Calculated properties

PBEsol on r²SCAN+rVV10 geometries predicts that a T-phase (P42/nmc) HfO₂ (101) film with 6 layers of metal ions and vacuum on both sides (indexed on a 3.6 × 3.6 × 5.2 Å cell, bare, doped with 2 N for O and 1 O vacancy per 45 Å² cell, dopants in the second cation layer) (remark: not checked against measurements; the doped film is only metastable) has an energy to dissolve nitrogen, consuming NH₃ and producing H₂O of 2.117 eV per N and a doping-induced shift of the dopant-side vacuum level relative to the far-side vacuum level of -0.93 eV.